Task: estimate the r2SCAN+rVV10 result for GeAs<sub>2</sub>S (Pmn2<sub>1</sub>).
Answer: m<sub>h</sub>* along the heaviest direction 1.42 m0, splitting between the top two valence bands at the VBM 1.05 eV, minimum CB to CB+1 separation ΔE<sub>min</sub> around the CBM 1.52 eV, minimum VB1–VB2 splitting over states near the VBM 0.58 eV and mean in-plane effective mass of holes m<sub>h</sub>* 0.33 m0

Task: estimate the r²SCAN result for tetragonal CsAuCl3 perovskite (I4/mmm) (gap: own, wavelength: 589, thickness: 30).
Answer: calculated optical absorption edge minus bandgap 0.03 eV, calculated Kane energy E<sub>P</sub> of the lowest direct interband transition 2.83 eV, polarization anisotropy of the absorption onset 0.81 eV, α at λ = 589 nm 26.67 per μm, maximum theoretical power conversion efficiency (PCE) of a solar absorber layer 30 nm thick 16.6 % and refractive index at 589 nm 1.31